DFT results

| Formula | Space group | Functional | N(E) within ~0.2 eV of E_F [states/eV per atom] |
|---|---|---|---|
| monoclinic Sr2Pt2In | C2/c, monoclinic | vdW-DF3-opt2 | 0.388 |